First-principles data

titanium molybdenum nitride (TiMoN2), (10-10) thin film, around 7 Å in thickness
functional: r2SCAN meta-GGA
WF: 4.3 eV

(11-20) TaSiC2 surface (R3m), 9.6 Å thick
functional: optB88-vdW
WF: 4.3 eV

AuNiPdSn intermetallic (P3m1), (11-20) facet, 6.0 Å thick
functional: DFT (PBE)
WF: 4.5 eV

MoSn2 intermetallic (P6_222), (0001) facet, 12.3 Å thick
functional: SCAN
WF: 4.2 eV

Mg3Zn2O5, (100) film, about 13 Å thick ({211} on the underlying cubic axes), with Cu for the outermost Zn
functional: DFT (PBEsol)
WF: 5.8 eV

B19 TiAu (Pmma), (110) surface, 3.6 Å film
functional: RPBE
WF: 3.7 eV

hafnium telluride (HfTe2) (P-3m1), freestanding sheet, 3 layers thick
functional: PBE+D3(BJ)
WF: 4.7 eV

lutetium lanthanum telluride (LuLaTe6), Se replacing Te (next to 1 La and 4 Lu) in a sheet, in-plane strain εxx = εyy = +2.4%, 16.7% Se
functional: rSCAN
remark: doubtful
WF: 5.3 eV

FeB-type HfSi (Pnma), (100) surface, 6.9 Å film
functional: r2SCAN meta-GGA
WF: 2.8 eV

Fe2PtNi intermetallic (Pmmm), (110) facet, 4.2 Å thick
functional: DFT-LDA
WF: 5.0 eV

(11-20) delta-WN surface (P-6m2), 4.3 Å thick
functional: DFT (PBE)
WF: 4.4 eV
experiment: WN (phase not stated): work function 5 eV

TiSSe, neutral Se vacancy in a sheet, 36-atom cell
functional: DFT (PBE)
remark: doubtful
WF: 5.5 eV

manganese platinum telluride (MnPtTe2) (P-3m1), (10-10) facet, 14.8 Å thick
functional: DFT (PBE)
WF: 4.6 eV

Ni2GaSb (Pmn21), (100) surface, 5.5 Å film
functional: DFT (PBE)
WF: 4.7 eV

magnesium gallium nitride (MgGaN) (P4/nmm), (100) facet, 6.3 Å thick
functional: DFT (PBEsol)
WF: 3.7 eV

NbWS2Te2 (Cm), freestanding sheet, 2 layers thick
functional: r2SCAN+rVV10
remark: doubtful
WF: 5.0 eV

RuO2 (P42/mnm), (001) surface, 4.7 Å film
functional: DFT (PBE)
WF: 4.5 eV
experiment: RuO2 (P42/mnm): work function 4.95 eV (uniformly oxidised above 600 C)

calcium palladium arsenide (CaPd2As2) (I4/mmm), (100) facet, 6.4 Å thick
functional: DFT (PBEsol)
WF: 4.1 eV

tantalum niobium carbide (TaNbC2) (R-3m), (11-20) facet, 4.7 Å thick
functional: DFT (PBEsol)
WF: 4.2 eV

tantalum silicide (Ta2Si) (I4/mcm), (101) facet, 5.9 Å thick
functional: DFT-LDA
WF: 3.9 eV

Hf2Au intermetallic, (110) thin film, around 9 Å in thickness
functional: r2SCAN meta-GGA
WF: 4.0 eV

indium gallium nitride (InGaN2) (R-3m), (11-20) facet, 7.8 Å thick
functional: r2SCAN meta-GGA
WF: 4.6 eV

(001) MnP-type CrP surface, 11.9 Å thick
functional: DFT (PBE)
remark: doubtful
WF: 4.9 eV

(010) Zr3CN2 surface (Immm), 6.9 Å thick
functional: DFT (PBE)
WF: 2.6 eV

palladium sulfide (Pd4S) (P-42_1c), (100) facet, 5.1 Å thick
functional: DFT (PBEsol)
WF: 5.1 eV

TiW3 intermetallic (Cmmm), (010) facet, 6.7 Å thick
functional: DFT (PBE)
WF: 4.8 eV

vanadium sulfide (VS2) (P6_3/mmc), freestanding sheet, 4 layers thick
functional: DFT (PBEsol)
remark: doubtful
WF: 6.1 eV

Mg3Au intermetallic, (0001) thin film, thickness ~8 Å, Mn replacing the outermost Mg atoms
functional: DFT-LDA
WF: 4.0 eV

Ni3Al4 (C2/m), (110) surface, 3.6 Å film
functional: rev-vdW-DF2
WF: 4.5 eV

hafnium titanium nitride (HfTiN2) (C2/m), (010) facet, 13.9 Å thick
functional: r2SCAN meta-GGA
WF: 2.9 eV

Ni2In3 intermetallic (P-3m1), (0001) facet, 16.1 Å thick
functional: r2SCAN meta-GGA
WF: 4.3 eV

ZrSeTe (P3m1), freestanding sheet, 2 layers thick
functional: PBE+D3(BJ)
remark: doubtful
WF: 4.9 eV